Simulation summary

compound, system, theory, remark, result
wurtzite gallium nitride, "complex of a Ca dopant on a Ga site and a vacancy on the Ga sublattice, total magnetization (μB): 0 for q = 0, 1 for q = -1", HISS + one-dimensional multiphonon theory with HSE06 coupling, "a lower electronic state was found; from an extrapolated curve; such values missed their lab check badly, and real capture can be far faster", "direct multiphonon electron capture cross-section at 300 K, charge state 0 7.2e-17 cm²"
monoclinic hafnia, "complex of a N dopant on an O site and a Ta dopant on a Hf site, 3-coordinate O site, mean O–Hf bond length 2.08 Å, spin-only moments 1 μB (charge +3) and 0 μB (charge +2), charge +2 in a higher-lying local minimum", HSE06 + one-dimensional multiphonon theory, "one charge is never the lowest (negative U); the pair isn't bound at some charges; the host also self-traps holes; the repulsion is overstated; such values missed their lab check badly, and real capture can be far faster", hole capture cross section by direct multiphonon emission at 300 K for the defect in charge state +2 2.9e-20 cm²; hole capture cross section by direct multiphonon emission at 150 K for the defect in charge state +2 5.7e-22 cm²; hole capture cross section by direct multiphonon emission at 450 K for the defect in charge state +2 1.9e-19 cm²; direct multiphonon hole capture coefficient at 300 K for the defect in charge state +2 1.9e-13 cm³/s; activation energy of the hole capture cross section near 300 K for charge state +2 0.13 eV